DFT results

When an O atom (bonded to 1 In and 2 Zn; to 1 In, 1 Ga and 2 Zn without the defect; 2.59 Å from the defect) at an O vacancy holding one H (charge +1; as H on metal; the missing O was bonded to 2 In, 1 Ga and 1 Zn; nearest metals Ga at 1.8 Å, Zn at 2.2 Å, In at 2.6 Å, In at 2.8 Å and Ga at 3.3 Å) in a-InGaZnO₄ (cooling rate 270 K/ps) is calculated with LAK on r2SCAN geometries (remark: such values missed their lab check; a learned potential made the glass), the ¹⁷O C_Q is 4.03 MHz.